Within r²SCAN, gallium(III) antimonide (space group Pa3̄, #205) is found to have a mass per unit volume of 5.997 g/cm3, a ⟨dNN⟩ of 2.630 Å, a lattice parameter a of 7.513 Å and an average nearest-neighbor distance at the 4-coordinate Sb site of 2.689 Å. As measured, GaSb (F-43m) has a density of 5.61 g/cm³ (300 K).
Within r²SCAN, CaCo2SiGa (space group I4mm) is found to have a mass per unit volume of 5.459 g/cm3, a ⟨dNN⟩ of 2.420 Å, a lattice parameter a of 3.945 Å, a cell parameter along the c axis of 9.997 Å and an average nearest-neighbor distance at the 4-coordinate Ga site of 2.345 Å.
Within r²SCAN, AgRu7 (space group P4/mmm) is found to have a mass per unit volume of 12.06 g/cm3, a ⟨dNN⟩ of 2.626 Å, a lattice parameter a of 2.693 Å, a cell parameter along the c axis of 15.48 Å and an average nearest-neighbor distance at the 12-coordinate Ru site of 2.693 Å.
the Pd-Pt-Ag compound PdPt₅Ag₂ (space group P2/m, #10) was studied in r²SCAN, where its mass per unit volume equals 17.28 g/cm3, its ⟨dNN⟩ equals 2.766 Å, its lattice parameter a equals 4.792 Å, its b equals 2.771 Å, its cell parameter along the c axis equals 9.532 Å and its interaxial angle β in the conventional cell equals 99.78 °.
B1 indium mononitride was studied in HSE, where its mass per unit volume equals 8.573 g/cm3, its ⟨dNN⟩ equals 2.319 Å, its lattice parameter a equals 4.639 Å and its average nearest-neighbor distance at the 6-coordinate In site equals 2.319 Å. As measured, InN (hexagonal, P63mc) has a density of 6.89 g/cm³.
SrMg₅Te₆ (strontium magnesium telluride) (space group C2/m, #12) was studied in HSE, where its mass per unit volume equals 4.824 g/cm3, its ⟨dNN⟩ equals 2.926 Å, its lattice parameter a equals 7.433 Å, its b equals 12.90 Å, its cell parameter along the c axis equals 7.423 Å and its interaxial angle β in the conventional cell equals 109.4 °.
PSe₄Zn₂ (space group I4̄2m, #121) was studied in r²SCAN, where its mass per unit volume equals 4.762 g/cm3, its ⟨dNN⟩ equals 2.400 Å, its lattice parameter a equals 5.630 Å, its cell parameter along the c axis equals 10.51 Å and its average nearest-neighbor distance at the 4-coordinate Zn site equals 2.458 Å.
Within r²SCAN, manganese aluminum (space group Cmcm, #63) is found to have a mass per unit volume of 4.744 g/cm3, a ⟨dNN⟩ of 2.537 Å, a lattice parameter a of 2.774 Å, a b of 9.904 Å, a cell parameter along the c axis of 4.174 Å and an average nearest-neighbor distance at the 2-coordinate Al site of 2.573 Å. Measurements on MnAl (τ (L1_0), P4/mmm) find a density of 5.2 g/cm³.
Within r²SCAN, CP₄Sn₂ (space group Aea2, #41) is found to have a mass per unit volume of 3.426 g/cm3, a ⟨dNN⟩ of 2.157 Å, a lattice parameter a of 6.858 Å, a b of 16.21 Å, a cell parameter along the c axis of 6.512 Å and a mean distance between the P site and its first-shell neighbors of 2.325 Å.
C₄HfSiTi₆ (space group P6̄m2, #187) was studied in r²SCAN, where its mass per unit volume equals 5.847 g/cm3, its ⟨dNN⟩ equals 2.238 Å, its lattice parameter a equals 3.072 Å, its cell parameter along the c axis equals 18.82 Å and its average nearest-neighbor distance at the 12-coordinate Hf site equals 3.111 Å.
ordered Hg₀.₄Cd₀.₆S₀.₂Se₀.₈ (space group Imm2, #44) was studied in GGA-PBEsol, where its mass per unit volume equals 6.518 g/cm3, its ⟨dNN⟩ equals 2.594 Å, its lattice parameter a equals 4.280 Å, its b equals 21.38 Å, its cell parameter along the c axis equals 6.049 Å and its average nearest-neighbor distance at the 4-coordinate Hg site equals 2.647 Å.
Within r²SCAN, BaZrS3 (space group Pm-3m) is found to have a mass per unit volume of 4.232 g/cm3, a ⟨dNN⟩ of 2.724 Å, a lattice parameter a of 5.032 Å and an average nearest-neighbor distance at the 2-coordinate S site of 2.516 Å.